First-principles data

binary-encounter-Bethe (BEB) theory on G0W0 levels//ωB97X-D3(BJ) run on gaseous BBrI2, name: bromodiiodoborane (remark: not checked against measurements) finished: peak position of the electron-impact ionization cross section = 56 eV
HSE06 run on zircon-type O4SiZr, La_Zr-H_i complex, charge +2, spin 1, about C1 symmetry, nucleus: La with 8 O at 2.32 to 2.48 Å and 1 H at 2.67 Å, part of the defect, 4.73 Å from the atom with the most spin (remark: the defect's images may have set the spin's place) finished: Voronoi spin population of the atom = 0.011 electrons, l = 0 projected spin population in the atom's PAW sphere = 0.002 electrons, p-projected spin magnetization within the atom's PAW sphere = 0.009 electrons, atomic f spin population ρf (PAW sphere) = 0.001 electrons
HSE06-D3(BJ)//r2SCAN+rVV10 run on Ge(001)-(2×1) with no spectator adsorbates around the reaction site, reaction CH3* + H* → CH4(g) (recombinative desorption) at facing atoms of two dimer rows (Ge-CH3 and Sn-H), surface cell area 2.56 nm² (remark: r2SCAN+rVV10 missed its lab check on barriers) finished: E_act = 1.91 eV, backward barrier from the adsorbed products = 1.92 eV
r2SCAN run on CoSi2 in Fm-3m, Os on Co's site (remark: not checked against measurements) finished: defect formation energy of dissolved Os, chemical potentials fixed by bulk Os and bulk Co = 1.18 eV